First-principles data

formula  case  theory  remark  log₁₀ of the first-order rate constant for reaction from the adsorbed state, in s⁻¹, at 300 °C  log₁₀ of the first-order rate constant for reaction from the adsorbed state, in s⁻¹, at 400 °C
Si(110) with each top-layer Si atom bearing one H  reaction Si-H* + MoO2Cl2 → Si-MoO2Cl* + HCl (ligand exchange on a hydrogen-ended surface), lateral cell area of 1.25 nm²  transition-state theory on rev-vdW-DF2//r2SCAN+rVV10  not checked against measurements  -2.7  -0.5